DFT results

## Sn2Pb2SSe2Te in Pmm2
r2SCAN+SOC results
enthalpy of formation: -0.4 eV/atom

## CuGaMg2Te4 in I-42m
PBEsol results
enthalpy of formation: -0.5 eV/atom

## AgCuHgSe4Sn in I-4
r2SCAN results
enthalpy of formation: -0.3 eV/atom

## Ir4ScSr in F-43m
PET-OMat-S (machine-learned potential) results
enthalpy of formation: -0.4 eV/atom

## Al2MnSi in P63/mmc
WC results
enthalpy of formation: -0.3 eV/atom

## AlBiO2 in C2/m
optB88-vdW results
remark: doubtful: it includes the strain energy of another functional's geometry
enthalpy of formation: -2.2 eV/atom

## AlZr2 in P-62m
PBEsol results
enthalpy of formation: -0.2 eV/atom

## Pd5Zn in P-62m
PET-MAD-S 1.6 (machine-learned potential) results
enthalpy of formation: -0.2 eV/atom

## YAl2GaN4 in Pmm2
PET-MAD-S 1.6 (machine-learned potential) results
enthalpy of formation: -1.3 eV/atom

## Cd2Zn3Se5 in R3m
AM05 results
remark: doubtful: it includes the strain energy of another functional's geometry
enthalpy of formation: -0.6 eV/atom

## Ba2BiSbO5 in P21
MACE-MPA-0+D3(BJ) (machine-learned potential) results
enthalpy of formation: -2.2 eV/atom

## LiTeF6 in Fm-3m
PBEsol results
enthalpy of formation: -2.2 eV/atom

## Al4CuRu3 in P4/mmm
PBEsol results
enthalpy of formation: -0.6 eV/atom

## Ir3NbW2 in P4/mmm
HSE06 results
remark: doubtful: it includes the strain energy of another functional's geometry
enthalpy of formation: -0.4 eV/atom

## H2Rb2S in C2/c
SevenNet-l3i5+D3(BJ) (machine-learned potential) results
enthalpy of formation: -0.6 eV/atom

## MgSc2 in Cmcm
vdW-DF-cx results
enthalpy of formation: 0.0 eV/atom

## AcCsSe2 in P63/mmc
PBEsol results
enthalpy of formation: -1.8 eV/atom

## SnTi3 in Pm-3n
r2SCAN results
enthalpy of formation: -0.3 eV/atom

## CPbSi4 in Imm2
vdW-DF3-opt1 results
enthalpy of formation: 0.5 eV/atom

## CNb2Si2Sr in P4/mmm
r2SCAN results
enthalpy of formation: -0.5 eV/atom

## Si2Sn in I41/amd
HSE06 results
remark: doubtful: it includes the strain energy of another functional's geometry
enthalpy of formation: 0.1 eV/atom

## Sn2CSi in C2
PBEsol results
enthalpy of formation: 0.4 eV/atom

## AuBrCa2O2 in R-3m
SevenNet-0 (machine-learned potential) results
enthalpy of formation: -2.1 eV/atom

## Al3InN3P in P3m1
PBEsol+D3(BJ) results
remark: doubtful: it includes the strain energy of another functional's geometry
enthalpy of formation: -0.7 eV/atom